Y7Mn8SbTe8O48 [P-1] was studied in HSE06, where its ρ equals 5.53 g cm⁻³ and its formation energy ΔE_cp relative to the most competing phases equals 23 meV per atom.
Cu2CdSnTe2S2 [Fmm2] was studied in r2SCAN, where its ρ equals 5.53 g cm⁻³, its formation energy ΔE_cp relative to the most competing phases equals 59 meV per atom and its cohesive energy of the solid equals 3.16 eV atom⁻¹.
Within r²SCAN+rVV10, Tl16Hg7OsTe16 [P1] is found to have a ρ of 8.77 g cm⁻³, a formation energy ΔE_cp relative to the most competing phases of 100 meV per atom, a cohesive energy of the solid of 2.47 eV atom⁻¹ and a Fermi-level density of states of 0.00 per eV per atom.
Ni9GaB8 [Cmcm] was studied in revTPSS, where its ρ equals 7.53 g cm⁻³ and its Fermi-level density of states equals 0.47 per eV per atom.
AgIn3As2Te2 [P-4m2] was studied in r²SCAN+rVV10, where its ρ equals 5.79 g cm⁻³, its formation energy ΔE_cp relative to the most competing phases equals 10 meV per atom and its cohesive energy of the solid equals 3.10 eV atom⁻¹.
Within r2SCAN, MnPtAl [P63/mmc] is found to have a ρ of 10.30 g cm⁻³, a formation energy ΔE_cp relative to the most competing phases of -14 meV per atom, a cohesive energy of the solid of 5.00 eV atom⁻¹ and a Fermi-level density of states of 0.31 per eV per atom.
Within r²SCAN+rVV10, zincblende beryllium selenide is found to have a ρ of 4.26 g cm⁻³ and a cohesive energy of the solid of 4.23 eV atom⁻¹. Measurements on it find a density of 4.315 g/cm³ (sphalerite) and a cohesive energy of 725 kJ/mol (heats of formation).
Within r²SCANh, BaGaN [Cmcm] is found to have a ρ of 5.40 g cm⁻³ and a formation energy ΔE_cp relative to the most competing phases of 61 meV per atom.
Ni7AsP2 [Cc] was studied in r2SCAN, where its ρ equals 7.98 g cm⁻³, its formation energy ΔE_cp relative to the most competing phases equals 135 meV per atom, its cohesive energy of the solid equals 4.49 eV atom⁻¹ and its Fermi-level density of states equals 0.60 per eV per atom.
Within r2SCAN, LaSbS [Pnma] is found to have a ρ of 6.08 g cm⁻³, a formation energy ΔE_cp relative to the most competing phases of -79 meV per atom, a cohesive energy of the solid of 4.97 eV atom⁻¹ and a Fermi-level density of states of 0.05 per eV per atom.
Within r²SCAN+rVV10, wurtzite-derived Zn2PN3 is found to have a ρ of 5.44 g cm⁻³, a formation energy ΔE_cp relative to the most competing phases of -207 meV per atom and a cohesive energy of the solid of 4.15 eV atom⁻¹.
Within r²SCAN+rVV10, AgZn2O(BO3) [P1] is found to have a ρ of 4.74 g cm⁻³, a formation energy ΔE_cp relative to the most competing phases of 83 meV per atom and a cohesive energy of the solid of 4.66 eV atom⁻¹.
Sc2Ir12Ge7 [P-6] was studied in r2SCAN, where its ρ equals 14.81 g cm⁻³, its formation energy ΔE_cp relative to the most competing phases equals 71 meV per atom, its cohesive energy of the solid equals 6.19 eV atom⁻¹ and its Fermi-level density of states equals 0.27 per eV per atom.
Ag16CuHg7Si8O32 [P2] was studied in r2SCAN, where its ρ equals 7.26 g cm⁻³, its formation energy ΔE_cp relative to the most competing phases equals 70 meV per atom and its cohesive energy of the solid equals 4.08 eV atom⁻¹.
pyrochlore Eu2Ti2O7 was studied in r2SCAN, where its ρ equals 6.40 g cm⁻³, its formation energy ΔE_cp relative to the most competing phases equals -22 meV per atom and its cohesive energy of the solid equals 6.40 eV atom⁻¹. In experiments on Eu2Ti2O7 (Fd-3m), the density is 6510 kg/m³.
Within r2SCAN, LaNi4Ge [Cmmm] is found to have a ρ of 8.50 g cm⁻³, a formation energy ΔE_cp relative to the most competing phases of -4 meV per atom, a cohesive energy of the solid of 4.82 eV atom⁻¹ and a Fermi-level density of states of 0.71 per eV per atom.
Within r2SCAN, Ca7ZnMo8O32 [P1] is found to have a ρ of 4.40 g cm⁻³, a formation energy ΔE_cp relative to the most competing phases of 18 meV per atom and a cohesive energy of the solid of 5.81 eV atom⁻¹.
D03 trimanganese silicide was studied in r2SCAN, where its ρ equals 7.12 g cm⁻³, its formation energy ΔE_cp relative to the most competing phases equals 80 meV per atom, its cohesive energy of the solid equals 3.79 eV atom⁻¹ and its Fermi-level density of states equals 0.52 per eV per atom. Experiment gives it a density of 6.71 g/cm³ (low temperature form, pycnometry).
NaSbBr4 [P2/c] was studied in r²SCAN+rVV10, where its ρ equals 3.96 g cm⁻³, its formation energy ΔE_cp relative to the most competing phases equals 50 meV per atom and its cohesive energy of the solid equals 2.62 eV atom⁻¹.
Within r2SCAN, Th5Ge3 [P63/mcm] is found to have a ρ of 10.29 g cm⁻³, a formation energy ΔE_cp relative to the most competing phases of 58 meV per atom, a cohesive energy of the solid of 5.82 eV atom⁻¹ and a Fermi-level density of states of 0.56 per eV per atom.
Within r2SCAN, Sr2MnSbO6 [I4/m] is found to have a ρ of 5.97 g cm⁻³, a formation energy ΔE_cp relative to the most competing phases of -7 meV per atom and a cohesive energy of the solid of 5.13 eV atom⁻¹.
CaV3O8 [C2/m] was studied in r²SCAN+U, where its ρ equals 3.34 g cm⁻³ and its formation energy ΔE_cp relative to the most competing phases equals 18 meV per atom.
Within r²SCAN+U, Zn16W7MoO32 [C2] is found to have a ρ of 6.53 g cm⁻³.
Within r2SCAN, strontium orthoborate [R-3c] is found to have a ρ of 4.26 g cm⁻³, a formation energy ΔE_cp relative to the most competing phases of -80 meV per atom and a cohesive energy of the solid of 6.26 eV atom⁻¹.
Mn2ZnN [Cmcm] was studied in r2SCAN, where its ρ equals 6.66 g cm⁻³, its formation energy ΔE_cp relative to the most competing phases equals 18 meV per atom, its cohesive energy of the solid equals 3.57 eV atom⁻¹ and its Fermi-level density of states equals 0.30 per eV per atom.
HfPtGe [Pnma] was studied in PBEsol, where its ρ equals 14.95 g cm⁻³, its formation energy ΔE_cp relative to the most competing phases equals 21 meV per atom and its Fermi-level density of states equals 0.07 per eV per atom.
Within r2SCAN, CsCl-type IrGa [Pm-3m] (no spin) is found to have a ρ of 15.69 g cm⁻³, a cohesive energy of the solid of 5.41 eV atom⁻¹ and a Fermi-level density of states of 0.256 per eV per atom.
L21 Ni2MnSn was studied in r2SCAN, where its ρ equals 8.85 g cm⁻³, its formation energy ΔE_cp relative to the most competing phases equals 14 meV per atom, its cohesive energy of the solid equals 4.16 eV atom⁻¹ and its Fermi-level density of states equals 0.50 per eV per atom.
Within r²SCAN+D4, Ag4Ta7(AsF6)F42 [P1] is found to have a ρ of 5.20 g cm⁻³ and a formation energy ΔE_cp relative to the most competing phases of 0 meV per atom.
Within r²SCAN+rVV10, PdRh2Nb4Se12 [C2/m] is found to have a ρ of 6.50 g cm⁻³, a formation energy ΔE_cp relative to the most competing phases of -28 meV per atom, a cohesive energy of the solid of 4.84 eV atom⁻¹ and a Fermi-level density of states of 0.05 per eV per atom.
Na4HgSe3 [Cc] was studied in r²SCAN+rVV10, where its ρ equals 3.94 g cm⁻³, its formation energy ΔE_cp relative to the most competing phases equals 52 meV per atom and its cohesive energy of the solid equals 2.64 eV atom⁻¹.
Within r2SCAN, NaCaFeReO6 [P21] is found to have a ρ of 5.97 g cm⁻³, a formation energy ΔE_cp relative to the most competing phases of 3 meV per atom, a cohesive energy of the solid of 5.40 eV atom⁻¹ and a Fermi-level density of states of 0.20 per eV per atom.